Task: estimate the PBEsol result for the (110) surface of ScZrRh2 [Fm-3m] (4.6 Å film).
Answer: γ_surf 1.60 J m⁻²

Q: What does r2SCAN give for monoclinic Ba2SnZn [#11]?
A: The calculated electronic gap between occupied and empty levels is 0.000 eV.

Q: What does PBEsol give for Sc3Ru2IrAl3 [P-62m] (remark: without LO-TO splitting)?
A: The highest Γ-point phonon frequency is 361 cm-1.

Task: estimate the LDA result for a substitutional Li impurity at the Ge site in rhombohedral GeSb2Te4 [#160] (1 of 4 replaced) (remark: doubtful: it includes the strain energy of another functional's geometry).
Answer: substitution energy E_sub -0.95 eV